First-principles data

At the r²SCAN level, Gd3ZnGa2Al3 (space group P-62m) shows a crystal density of 6.66 g/cm^3, an atomisation energy per atom of 3.91 eV/atom and a density of states at the Fermi level of 0.446 per eV per atom.
According to r²SCAN, YMg2Cr3S8 (space group R-3m) has a crystal density of 3.22 g/cm^3, an energy relative to competing phases of 53 meV/atom and an atomisation energy per atom of 4.41 eV/atom.
According to r2SCAN+rVV10, BaCu2Se2 (space group I4/mmm) has a crystal density of 6.65 g/cm^3, an energy relative to competing phases of 26 meV/atom and an atomisation energy per atom of 4.21 eV/atom.
According to r²SCAN, ScOs2O6 (space group C2/m) has a crystal density of 8.57 g/cm^3, an energy relative to competing phases of 36 meV/atom and an atomisation energy per atom of 5.97 eV/atom.